Simulation summary

Crystal; Symmetry; System; Functional; Remark; Formation energy [eV]
SnSi5; I-4m2, #119; neutral F interstitial defect, supercell size: 30 atoms, chemical potential limit: Si-rich; PBEsol; -; -1.6
Ti2CN; R-3m, #166; neutral O interstitial defect, relative to the pure elements, supercell of 28 atoms; LDA; -; 1.7
half-Heusler SnCuMg; -; neutral Sn vacancy, relative to the pure elements, supercell of 24 atoms; PBE; doubtful; 2.1
MoWS2Se2; P3m1, #156; neutral antisite W on the Se sublattice (next to 3 Mo), relative to the pure elements, supercell of 24 atoms; rev-vdW-DF2; -; 5.7